First-principles data

Crystal  Symmetry  System  Functional  Remark  Result  measured
SrZrTeO6  No. 149  P = 9 GPa  DFT-r2SCAN  -  mean electron mass 0.57 m_e  -
CrCo2CuN  P4/mmm  -  DFT-r2SCAN  doubtful  energy of formation -0.03 eV/atom  -
Cu2CaSiTe4  I-42m  -  B3LYP  -  computed band gap 2.20 eV  -
Mn3PtPdNi7  No. 69  -  DFT-PBEsol  -  density of states within about 0.4 eV of the Fermi level 1.091 states/eV per atom; spin polarisation near the Fermi level 15.41 %; largest spin moment on one atom 3.285 μB  -
In3PtAu2  No. 123  -  DFT-HSE06  -  density of states within about 0.2 eV of the Fermi level 0.263 states/eV per atom  -
BaSrGa2  No. 5  -  PET-MAD-S 1.6 (machine-learned potential)  -  bulk modulus 23 GPa  -
La2Pd4Pt2In  No. 12  -  DFT-r2SCAN  -  mean distance from the In site to its 6 nearest neighbours 2.666 Å  -
BaCu3O4  No. 223  -  LAK  doubtful: it includes the strain energy of another functional's geometry  energy of formation -1.17 eV/atom  -
GeSi5  P2/c  -  DFT-r2SCAN  -  volume 20.5 Å³/atom  -
SiC (silicon carbide)  No. 156  -  r2SCAN50  -  computed band gap 5.22 eV  SiC (21R): band gap 2.85 eV (4 K, indirect, exciton energy gap (exciton binding energy not added))
Sc2VPO8  No. 38  -  DFT-r2SCAN  -  volume 12.4 Å³/atom  -
Pt2Si (diplatinum silicide)  No. 139  uniaxial strain ε = -2% along [110]  rSCAN  -  density of states within about 0.2 eV of the Fermi level 0.227 states/eV per atom; mean Fermi velocity 11.66 10⁵ m/s  -
Cd3Hg2S5  No. 44  (001) biaxial strain, ε∥ = +1.5%, ε⊥ = 0  DFT (LDA)  -  computed smallest direct gap 0.228 eV  -
K2BaIrO5  Immm  at 2 GPa  r2SCAN-L  -  computed band gap 0.00 eV  -
Y6In2O  No. 225  -  DFT-r2SCAN  -  bulk modulus 65 GPa  -
GaAl2P3  No. 9  uniaxial strain ε = +1% along [100]  DFT-HSE06  -  computed smallest direct gap 2.669 eV; hole mass (harmonic mean over directions) 0.317 m_e; energy relative to the unstrained cell 0.866 meV/atom; uniaxial stress, positive in tension 1.408 GPa  -
Ta5Al6  No. 65  -  DFT-r2SCAN  -  energy of formation -0.23 eV/atom  -
Ir2PtAl3  No. 123  -  DFT-PBEsol  -  elastic constant C33 266.0 GPa; elastic constant C44 108.0 GPa; Poisson's ratio (Hill average) 0.315; longitudinal speed of sound in a polycrystal 5.180 km/s; transverse speed of sound in a polycrystal 2.695 km/s; elastic Debye temperature 374.4 K  -
FePt2Cd  P4/mmm  -  N12  -  density of states within about 0.2 eV of the Fermi level 0.626 states/eV per atom; mean Fermi velocity 4.578 10⁵ m/s; spin polarisation near the Fermi level -52.88 %; largest spin moment on one atom 2.854 μB; magnetocrystalline anisotropy (positive for an easy axis) -0.423 meV/atom; magnetocrystalline anisotropy per volume (positive for an easy axis) -4.476 MJ/m³  -
Ta2Co  No. 140  uniaxial strain ε = -0.8% along [001]  DFT-r2SCAN  -  mean transverse strain 0.208 %  -
Pb2SnS3  No. 59  (001)-plane biaxial strain: -1%  DFT-HSE06  -  computed band gap 1.15 eV  -
AuSnBi  No. 107  -  BEEF-vdW  doubtful  mean Fermi velocity 8.505 10⁵ m/s  -
MgHg5SeTe5  No. 156  -  DFT-PBEsol  -  reflectance at 589 nm 37.71 %; refractive index at 589 nm 3.198; extinction coefficient at 589 nm 1.707; refractive index at 193 nm 1.313; extinction coefficient at 193 nm 2.101  -
Li5Ge  No. 155  -  MACE-MPA-0 (machine-learned potential)  doubtful: the cell is unstable against strain in DFT  shear modulus (Hill average) 8.82 GPa; Young's modulus (Hill average) 23.70 GPa; elastic constant C11 35.37 GPa; elastic constant C12 28.60 GPa; elastic constant C13 9.15 GPa; elastic constant C33 63.90 GPa  -